DFT results

Hf2Bi3Sb3 in Cm / PBEsol / atomic volume: 25.5 A^3/atom
Co3In2O8 in C2/m / LDA / near-Fermi-level density of states (DOS, window half-width ≈ 0.4 eV): 0.636 states/eV per atom / DOS spin polarization near E_F: -28.38 % / largest on-site spin moment: 0.346 μ_B
Sr₂SnBiO₆ in Fm3̄m / PBEsol / calculated bandgap energy: 0.00 eV
La2Ni3Ga2 in P21/m, neutral Ni vacancy (6-fold site), 28-atom cell / r²SCAN / mean radial shift ⟨Δr⟩ of the defect's first neighbours (negative if inward): 0.101 Å / max. displacement of host atoms: 0.131 Å
Mg₂ScZn₉ in C2/m, neutral interstitial B atom, supercell of 36 atoms / r²SCAN / max. displacement of host atoms: 0.544 Å
Ag4In in R-3m, (10-11) surface, 5.1 Å film / HSEsol (remark: doubtful: it includes the strain energy of another functional's geometry) / specific surface energy: 0.81 J m-2
calcium metagermanate perovskite in Pnma, Sc dopant on a Ca site, 1 in every 8 substituted / HSE06 (remark: doubtful: it includes the strain energy of another functional's geometry) / substitution energy: 0.42 eV
SrPtO₃ in R3̄ / SevenNet-l3i5 (machine-learned potential) / atomic volume: 14.5 A^3/atom
Mg₂SiGeO₆ in C2/m / vdW-DF2 / heat of formation: -2.46 eV/atom
Ru₂PtGa₃ (110) in P4/mmm, 8.6-Å-thick slab / HSE06 / calculated bandgap energy: 0.00 eV
Mg4NbRh5 in P4/mmm / PET-OMAD-S (machine-learned potential) / bulk elastic modulus: 126 GPa
La₂RuZn₄ (100) in P4/nmm, 7.1-Å-thick slab / optPBE-vdW / near-Fermi-level density of states (DOS, window half-width ≈ 0.2 eV): 0.491 states/eV per atom
beryllium monoxide in P6₃/m, neutral interstitial Be, 36-atom supercell, Be-rich conditions / r²SCAN / formation enthalpy: 2.70 eV
HfTi₂Mo₉ in Immm / N12 / calculated bandgap energy: 0.00 eV
BeZn₄S₃Te₂ (112̄0) in R3m, 7.9-Å-thick slab / HSE12s (remark: doubtful: it includes the strain energy of another functional's geometry) / specific surface energy: 0.11 J m-2
SrCaPtCuAl₄ in Pm / r2SCAN+SOC / near-Fermi-level density of states (DOS, window half-width ≈ 0.4 eV): 0.392 states/eV per atom
Zr₃Pd₃GeSi₂ in Imm2 / GLLB-SC / hole eff. mass (directional harmonic avg.): 0.505 m_0
Si₇C₃ in Cm, Sb dopant on a Si site (site 4 of 7), 1 in every 21 substituted / SG4 / near-Fermi-level density of states (DOS, window half-width ≈ 0.4 eV): 0.167 states/eV per atom
Pt2Ni3Cu2Al7 in Amm2 / PBEsol / near-Fermi-level density of states (DOS, window half-width ≈ 0.4 eV): 0.270 states/eV per atom
Ta₃As in P1, neutral As monovacancy, 32-atom supercell, As-rich conditions / r²SCAN / formation enthalpy: 3.46 eV
Nb₂TiC₃ in C2/m / r²SCAN / near-Fermi-level density of states (DOS, window half-width ≈ 0.4 eV): 0.321 states/eV per atom
Ba₃CaFe₂O₉ in P3̄m1, neutral antisite Ca on the Fe sublattice, supercell of 30 atoms / PBEsol+DMFT / long-time d-shell moment in the paramagnet (maximum over sites): 2.856 μ_B / maximum instantaneous local moment of a d shell: 3.125 μ_B
TaNb₁₁ (001) in Immm, 4.9-Å-thick slab / r²SCAN / electron work function: 3.53 eV
D019 MoCo₃, W dopant on a Co site, 1 in every 18 substituted / SevenNet-l3i5 (machine-learned potential) / substitution energy: 0.59 eV